| formula | space group | theory | remark | result |
|---|---|---|---|---|
| SrAu6Ge2 | C2/m | r²SCAN | - | interband ε_2 at 0.5 eV 68; interband ε_2 at 0.75 eV 45; interband ε_2 at 1 eV 34; interband ε_2 at 1.25 eV 31; interband ε_2 at 1.5 eV 24; interband ε_2 at 2 eV 18 |
| Ba2NdSbO6 | R-3 | r²SCAN | 4f levels left out | calculated dE_g^dir/d ln V -8.34 eV; incompressibility K 134 GPa |